{"formula": "half-Heusler ZrCoSb", "case": "Sn replacing Sb, site fraction 1/8", "xc": "mBJ", "remark": "doubtful: the moment doesn't fit the electron count, so bands are partly filled on this k-mesh", "total magnetization of the cell [μ_B]": 0.778, "max. atomic spin moment ms [μ_B]": 0.121}
{"formula": "ZnSnN₂", "sg": "R3m", "case": "Al replacing Sn, site fraction 1/7", "xc": "PBE+D3(BJ)", "remark": "doubtful", "total magnetization of the cell [μ_B]": 0.000, "max. atomic spin moment ms [μ_B]": 0.000}
{"formula": "Bi₂S₃", "case": "P replacing S (3-fold site) in a sheet, 8.33% P doping", "xc": "PBEsol", "total magnetization of the cell [μ_B]": 0.999, "max. atomic spin moment ms [μ_B]": 0.131}
{"formula": "AlN", "case": "O replacing N, 25% O doping", "xc": "PBEsol", "remark": "doubtful: the moment doesn't fit the electron count, so bands are partly filled on this k-mesh", "total magnetization of the cell [μ_B]": 0.531, "max. atomic spin moment ms [μ_B]": 0.067}
{"formula": "HfZrSnSe₆", "sg": "P3m1", "case": "neutral Sn monovacancy, 36-atom supercell", "xc": "r2SCAN+D3(BJ)", "remark": "doubtful: the moment doesn't fit the electron count, so bands are partly filled on this k-mesh", "total magnetization of the cell [μ_B]": 3.788, "max. atomic spin moment ms [μ_B]": 0.395}
{"formula": "KNa₃I₄", "sg": "Pm-3m", "case": "S replacing I (next to 6 Na), site fraction 1/16", "xc": "optB88-vdW", "total magnetization of the cell [μ_B]": 1, "max. atomic spin moment ms [μ_B]": 0.708}
{"formula": "tsumoite (BiTe)", "case": "neutral Bi monovacancy (site 1 of 3), 36-atom supercell", "xc": "PBE+D3(BJ)", "remark": "doubtful", "total magnetization of the cell [μ_B]": 0.006, "max. atomic spin moment ms [μ_B]": 0.001}
{"formula": "Si₃Ge₃N₈", "sg": "Pm", "case": "Al replacing Ge (site 1 of 3), site fraction 1/6", "xc": "PBEsol", "remark": "doubtful: the moment doesn't fit the electron count, so bands are partly filled on this k-mesh", "total magnetization of the cell [μ_B]": 0.745, "max. atomic spin moment ms [μ_B]": 0.150}